Calculated properties

Formula & Symmetry & Case & Theory & Result \\
\hline
Ge$_2$Bi$_2$S$_5$ & - & ultrathin sheet, in the Ge$_2$Bi$_2$Se$_5$ lattice & HSE12s & computed band gap 0.76 eV \\
Cr$_3$Sn & Pm$\bar{3}$n & - & AM05 & mean density of states in a window of roughly ±0.2 eV centred on E$_F$ 0.935 states/eV per atom \\
V5C3P2 & R-3m & - & HSE06 & E$_{form}$ -0.77 eV atom⁻¹ \\
Cr$_4$Fe$_2$AlGa & Pmmn & biaxial ε$_∥$ = -3%, (010) plane & PET-OMAD-S (machine-learned potential) & strain energy per atom 30.59 meV atom⁻¹; mean in-plane stress σ$_∥$ (positive = tensile) -15.51 GPa \\